formula, space group, theory, remark, result
K₂NiAs₂, "Cmcm, #63", r²SCAN+rVV10 shifted to the HSE06 gap, -, theoretical offset of the absorption onset above the band gap 0.53 eV; photon energy at which the direct absorption coefficient reaches 10 μm⁻¹ 2.12 eV; coefficient of direct absorption for 589 nm light 7.1 per μm; limiting efficiency of a 0.5-micrometre-thick solar cell based on the direct absorption spectrum 18.4 %
SrScAsH2, Cmcm, r2SCAN meta-GGA, -, "absorption cross section per particle volume (C_abs/V) for a small sphere immersed in water, 400 to 700 nm 7.9 μm²/μm³; absorption cross section per particle volume (C_abs/V) for a small sphere immersed in water, 700 to 1350 nm 2.3 μm²/μm³"
Ba6AgZn5, Cmmm, r2SCAN meta-GGA, -, occupation n_5p per Ba atom 6.0; Ba 5p-band center vs. E_F (occupied states) -14.12 eV; occupation n_4d per Ag atom 9.9; Ag 4d-band center vs. E_F (occupied states) -4.75 eV; occupation n_3d per Zn atom 10; Zn 3d-band center vs. E_F (occupied states) -7.20 eV
AuIr₂Te₄, "Fd3̄m, #227", r²SCAN+rVV10, "metallic, and in good metals electrons carry most of the heat", K/G 3.63; v_l 3.62 km/s; sound velocity v_T (shear mode) 1.63 km/s; average acoustic velocity 1.83 km/s; Θ_D 187 K; theoretical minimum κ_L 0.45 W/(m·K)
Sr₆PtAg₂N, "P2₁/c, #14", r2SCAN meta-GGA, -, density of states at the Fermi level with spin-orbit coupling 0.64 per eV per atom
Zr₃Cu₄P₂, "P6̄2m, #189", r2SCAN meta-GGA, -, elastic tensor component C11 247 GPa; elastic tensor component C12 92.5 GPa; elastic tensor component C13 130 GPa; elastic tensor component C33 237 GPa; elastic tensor component C44 117 GPa
RbTl₂Al₃F₁₂, "R3̄m, #166", r²SCAN shifted to the HSE06 gap, -, photon energy at which the direct absorption coefficient reaches 1 μm⁻¹ 6.86 eV; theoretical offset of the absorption onset above the band gap 0.04 eV; photon energy at which the direct absorption coefficient reaches 10 μm⁻¹ 6.86 eV; coefficient of direct absorption for 589 nm light 0.00 per μm; limiting efficiency of a 0.5-micrometre-thick solar cell based on the direct absorption spectrum 0.0 %
SrYRh₂Zn, "Imm2, #44", r2SCAN meta-GGA, -, formation enthalpy -0.5 eV per atom